## Rb3KNa2Bi2 (space group #156), neutral interstitial Li (Li_i), pure-element reservoirs, 32-atom supercell
HSE06 results
remark: doubtful: it includes the strain energy of another functional's geometry
energy of formation: 0.84 eV

## Cd5Zn3Se8 (space group P3m1), neutral Se vacancy (site 4 of 8), 48-atom cell, from the pure elements
MACE-MPA-0 (machine-learned potential) results
energy of formation: 2.58 eV

## TaTi2C2Si (space group #164), neutral Si-on-C antisite (Si_C) (next to 3 Ta and 3 Ti), pure-element reservoirs, 48-atom supercell
MS0 results
remark: doubtful: it includes the strain energy of another functional's geometry
energy of formation: 4.13 eV

## FePtCu2 (space group #119), neutral Pt-on-Cu antisite (Pt_Cu) (site 1 of 2), pure-element reservoirs, 32-atom supercell
r2SCAN results
energy of formation: -0.23 eV

## Si13C (space group #44), neutral C-on-Si antisite (C_Si) (site 3 of 7), carbon-rich, 28 atoms/cell
rMS-RPBEl results
remark: doubtful: it includes the strain energy of another functional's geometry
energy of formation: 2.06 eV

## La2PdCuGe2 (space group #187), neutral Pd self-interstitial (Pd_i), pure-element reservoirs, 24-atom supercell
r2SCAN results
energy of formation: 0.64 eV

## V15Ru (space group #221), neutral vacancy on the vanadium sublattice (v_V) (site 2 of 4), ruthenium-rich, 32 atoms/cell
PET-OMat-S (machine-learned potential) results
energy of formation: 2.22 eV

## Mg2Pd4AuBi (space group R-3m), neutral Au vacancy, 32-atom cell, from the pure elements
PBEsol results
energy of formation: 1.86 eV

## Ti6GaSi (space group #187), neutral vacancy on the Ti sublattice (V_Ti) (site 2 of 2), pure-element reservoirs, 24-atom supercell
LAK results
remark: doubtful: it includes the strain energy of another functional's geometry
energy of formation: 1.62 eV

## Cs2SrCdCl6 (space group #225), neutral vacancy on the Cs sublattice (V_Cs), pure-element reservoirs, 30-atom supercell
MACE-MPA-0 (machine-learned potential) results
energy of formation: 4.45 eV

## In2GaBAs4 (space group Pmm2), neutral Ga-on-B antisite, 32-atom cell, from the pure elements
MACE-MPA-0 (machine-learned potential) results
energy of formation: -1.70 eV

## HfTi3VN5 (space group Cm), neutral O interstitial, 30-atom cell, from the pure elements
PBEsol results
energy of formation: 1.41 eV

## YInAl2N4 (space group #82), neutral vacancy on the Y sublattice (V_Y), pure-element reservoirs, 40-atom supercell
r2SCAN results
energy of formation: 8.66 eV

## Zr2GaSb3 (space group #115), neutral vacancy on the Sb sublattice (V_Sb) (9-fold site), pure-element reservoirs, 24-atom supercell
HSE06 results
remark: doubtful: it includes the strain energy of another functional's geometry
energy of formation: 2.96 eV

## InAl3N4 (space group Amm2), neutral Al-on-In antisite, 32-atom cell, from the pure elements
LDA results
remark: doubtful: it includes the strain energy of another functional's geometry
energy of formation: -3.37 eV

## HfRh3Ge2 (space group #194), neutral vacancy on the Rh sublattice (V_Rh) (14-fold site), pure-element reservoirs, 36-atom supercell
PBEsol results
energy of formation: 2.06 eV

## InGaNAs (space group #8), neutral Ga-on-In antisite (Ga_In) (next to 1 As and 3 N), pure-element reservoirs, 32-atom supercell
r2SCAN results
energy of formation: 0.10 eV

## SrPdNiZn (space group #160), neutral Pd-on-Ni antisite (Pd_Ni), pure-element reservoirs, 32-atom supercell
r2SCAN+rVV10 results
energy of formation: -0.92 eV

## Ti3MoSi4 (space group #36), neutral vacancy on the Mo sublattice (V_Mo), pure-element reservoirs, 32-atom supercell
MS-PBEl results
remark: doubtful: it includes the strain energy of another functional's geometry
energy of formation: 1.57 eV

## K2TeI4 (space group #139), neutral vacancy on the I sublattice (V_I), pure-element reservoirs, 28-atom supercell
PBEsol results
energy of formation: 1.78 eV

## Cs2SrMnBr6 (space group #164), neutral vacancy on the Cs sublattice (V_Cs), pure-element reservoirs, 30-atom supercell
PBEsol results
energy of formation: 3.62 eV

## TaNb2AsP2 (space group #44), neutral As self-interstitial (As_i), pure-element reservoirs, 48-atom supercell
r2SCAN+SOC results
remark: doubtful: it includes the strain energy of another functional's geometry
energy of formation: 4.59 eV

## ScPbIO6 (space group #149), neutral Sc self-interstitial (Sc_i), pure-element reservoirs, 27-atom supercell
optB88-vdW results
remark: doubtful: it includes the strain energy of another functional's geometry
energy of formation: -8.32 eV

## technetium(III) chloride (space group #12), neutral vacancy on the Cl sublattice (V_Cl) (site 2 of 2), chlorine-rich, 32 atoms/cell
PET-OMAD-S (machine-learned potential) results
remark: doubtful: it includes the strain energy of another functional's geometry
energy of formation: 2.75 eV